First-principles data

1. non-crystalline InGaZnO4, O atom (neighbours Ga at 1.88 Å (which has 4 O), In at 2.06 Å (5 O), In at 2.10 Å (5 O); 2.52 Å from the defect) at an O vacancy holding one H (charge -1; as H on metal; the missing O was bonded to 1 In, 1 Ga and 1 Zn; nearest metals In at 1.9 Å, Ga at 2.1 Å, Zn at 2.1 Å, Ga at 2.8 Å and Ga at 3.2 Å): r2SCAN meta-GGA (remark: such values missed their lab check; a learned potential made the glass; it may ionize in a larger cell; metals trap two of the electrons, and in HSE06 such forms are almost never as stable as charge +1) ¹⁷O NMR quadrupolar coupling parameter C_Q 4.92 MHz, quadrupolar asymmetry 0.27